Computed values

Calculations on La2CoGa (space group R3m) with r2SCAN meta-GGA (remark: doubtful: the average over energy may be far from the value at the Fermi level itself, and can even change the other way) yield a density of states within about 0.2 eV of the Fermi level of 0.755 states/eV per atom.

With HSE06 hybrid DFT, we obtain for Ba2 Ca1 Nb1 O6 (space group No. 12) a density of states within about 0.2 eV of the Fermi level of 0.718 states/eV per atom.

Calculations on Ge2 S1 Se1 Te2 (space group No. 156) (on the lattice of Sn2SSeTe2) with rVV10 yield a density of states within about 0.2 eV of the Fermi level of 0.913 states/eV per atom.

With DFT (PBEsol), we obtain for Mg2WPt3 (space group P4/mmm) a density of states within about 0.2 eV of the Fermi level of 0.372 states/eV per atom, a shear modulus (Hill average) of 96.65 GPa, a Young's modulus (Hill average) of 245.4 GPa, an elastic constant C11 of 370.5 GPa, an elastic constant C12 of 61.06 GPa and an elastic constant C13 of 120.9 GPa.

With rMS-RPBEl, we obtain for Cu2 Ge1 Sn1 Y2 (space group No. 156) a density of states within about 0.2 eV of the Fermi level of 0.176 states/eV per atom.

Calculations on Al2 Hf1 Si1 (space group No. 139) with DFT-LDA yield a density of states within about 0.2 eV of the Fermi level of 0.395 states/eV per atom and a mean Fermi velocity of 5.799 10⁵ m/s.

Calculations on Al1 Mn1 Si1 (space group No. 139) with PBEsol+SOC yield a density of states within about 0.2 eV of the Fermi level of 0.749 states/eV per atom.

With WC, we obtain for ScLiZnAl (space group F-43m) a density of states within about 0.2 eV of the Fermi level of 0.388 states/eV per atom and a mean Fermi velocity of 5.673 10⁵ m/s.

Calculations on Ag1 Al5 Nb1 Ti1 (space group No. 123) (on the lattice of TiNbCuAl5) with vdW-DF-C09 yield a density of states within about 0.2 eV of the Fermi level of 0.742 states/eV per atom.

With DFT-LDA, we obtain for Al3 Mo4 (space group No. 139) a density of states within about 0.2 eV of the Fermi level of 0.636 states/eV per atom.

With r2SCAN meta-GGA, we obtain for Co1 Pt8 (space group No. 139) a density of states within about 0.2 eV of the Fermi level of 1.035 states/eV per atom, a spin polarisation near the Fermi level of -16.95 % and a largest spin moment on one atom of 2.344 μB.

Calculations on ordered Ta₁.₅Nb₂.₅Au (space group No. 38) (at 4 GPa) with optB86b-vdW yield a density of states within about 0.2 eV of the Fermi level of 0.909 states/eV per atom.

Calculations on Ag1 Au1 Mg1 Zr1 (space group No. 216) with DFT (PBEsol) yield a density of states within about 0.2 eV of the Fermi level of 0.453 states/eV per atom, a mean Fermi velocity of 4.944 10⁵ m/s, a shear modulus (Hill average) of 38.77 GPa, a Young's modulus (Hill average) of 104.8 GPa, an elastic constant C11 of 144.3 GPa and an elastic constant C12 of 104.6 GPa.

Calculations on In1 N1 Sc2 Y1 (space group No. 123) with DFT-LDA yield a density of states within about 0.2 eV of the Fermi level of 0.473 states/eV per atom.

Calculations on TiSe (space group P-6m2) with HSE12 yield a density of states within about 0.2 eV of the Fermi level of 0.094 states/eV per atom.

Calculations on Ge1 Zr2 (space group No. 140) with HISS+SOC yield a density of states within about 0.2 eV of the Fermi level of 0.386 states/eV per atom, a shear modulus (Hill average) of 105.0 GPa, a Young's modulus (Hill average) of 250.6 GPa, an elastic constant C11 of 267.0 GPa, an elastic constant C12 of 70.80 GPa and an elastic constant C13 of 70.26 GPa.

With DFT-LDA, we obtain for Ir2 Pd1 Zn3 (space group No. 65) a density of states within about 0.2 eV of the Fermi level of 0.462 states/eV per atom.

With HSE06 hybrid DFT, we obtain for Cu1 N4 Zr3 (space group No. 139) a density of states within about 0.2 eV of the Fermi level of 0.196 states/eV per atom.

With HSE06 hybrid DFT, we obtain for N2 Nb1 V1 (space group No. 44) a density of states within about 0.2 eV of the Fermi level of 0.045 states/eV per atom.

With AM05, we obtain for Au1 Mg4 (space group No. 139) a density of states within about 0.2 eV of the Fermi level of 0.333 states/eV per atom.

Calculations on Al2 Ga2 Mg1 (space group No. 139) with r2SCAN+SOC yield a density of states within about 0.2 eV of the Fermi level of 0.265 states/eV per atom.

With WC, we obtain for D03 Fe3Ga (space group Fm-3m) a density of states within about 0.2 eV of the Fermi level of 1.018 states/eV per atom, a mean Fermi velocity of 2.406 10⁵ m/s, a spin polarisation near the Fermi level of -46.94 % and a largest spin moment on one atom of 2.435 μB. When Fe3Ga (Fm-3m) is measured, the ordered moment is 2.18 μB (for Fe, 298 K, site D).

With r2SCAN meta-GGA, we obtain for Cu1 Si2 (space group No. 123) a density of states within about 0.2 eV of the Fermi level of 0.296 states/eV per atom and a mean Fermi velocity of 12.46 10⁵ m/s.

Calculations on N5 Ta1 W4 (space group No. 38) with HSE06 hybrid DFT yield a density of states within about 0.2 eV of the Fermi level of 0.385 states/eV per atom.